Simulation summary

scheelite-type HfGeO₄, -1.5% equibiaxial strain in (001) | DFT (PBEsol) | out-of-plane strain normal to (001): 1.285 %
Ba₂SrTi₃O₉ (#99), +2.4% equibiaxial strain in (001) | DFT (PBEsol) | out-of-plane strain normal to (001): -2.392 %
NiFe (P4mm), -1% biaxial strain in the (001) plane | DFT (PBE) | out-of-plane strain normal to (001): 1.023 %
Pb₂ZrSnO₆ (#107), -0.5% equibiaxial strain in (001) | DFT (PBE) | out-of-plane strain normal to (001): 0.464 %